Computed values

HSE06 predicts that a tin-on-indium substitution in Ba4In2Te2Se5 (P4/mbm, tetragonal) has an E(+/0) - E_VBM of 1.54 eV, an E_CBM - E(+/0) of 1.13 eV, an E(0/-) - E_VBM of 1.69 eV and an E_CBM - E(0/-) of 0.98 eV.